Computed values

## Sr2Pt2Cu in Immm, No. 71
PBEsol + SOC results
plasma energy: 3.8 eV
root mean square Fermi speed: 0.58 ×10⁶ m/s
coupling weighted logarithmic mean phonon energy: 10 meV
coupling weighted root mean square phonon energy: 12 meV
lambda times mean square phonon energy: 30 meV²
phonon energy below which half of lambda lies: 10 meV

## ordered Ta0.5Nb0.5Pt in Cmmm, No. 65
PBEsol + SOC results
plasma energy: 6.3 eV
root mean square Fermi speed: 0.65 ×10⁶ m/s
coupling weighted logarithmic mean phonon energy: 16 meV
coupling weighted root mean square phonon energy: 18 meV
lambda times mean square phonon energy: 110 meV²
phonon energy below which half of lambda lies: 16 meV

## Hf6NiSb2 in P-62m, No. 189
PBEsol + SOC results
plasma energy: 3.2 eV
root mean square Fermi speed: 0.36 ×10⁶ m/s
coupling weighted logarithmic mean phonon energy: 13 meV
coupling weighted root mean square phonon energy: 15 meV
lambda times mean square phonon energy: 76 meV²
phonon energy below which half of lambda lies: 12 meV

## Nb4GaSnC2 in P-6m2, No. 187
PBEsol + SOC results
plasma energy (a): 5.5 eV
plasma energy (c): 2.5 eV

## SrNb4O6 in P4/mmm, No. 123
DFT (r2SCAN) results
plasma energy: 3.1 eV
root mean square Fermi speed: 0.47 ×10⁶ m/s
states of both spins at Fermi level: 0.21 per eV per atom
electron phonon coupling lambda: 0.35
transport electron phonon coupling: 0.37
phonon energy below which half of the transport coupling lies: 27 meV

## MgPt5As in P4/mmm, No. 123
DFT (r2SCAN) results
plasma energy: 4.3 eV
root mean square Fermi speed: 0.54 ×10⁶ m/s
coupling weighted logarithmic mean phonon energy: 12 meV
coupling weighted root mean square phonon energy: 14 meV
lambda times mean square phonon energy: 47 meV²
phonon energy below which half of lambda lies: 12 meV

## Zr2AlC in R-3m, No. 166
DFT (r2SCAN) results
plasma energy (a): 4.6 eV
plasma energy (c): 2.3 eV

## LaPdTl in P-62m, No. 189
DFT (r2SCAN) results
plasma energy: 3.3 eV
root mean square Fermi speed: 0.35 ×10⁶ m/s
coupling weighted logarithmic mean phonon energy: 8.4 meV
coupling weighted root mean square phonon energy: 9.9 meV
lambda times mean square phonon energy: 63 meV²
phonon energy below which half of lambda lies: 9.0 meV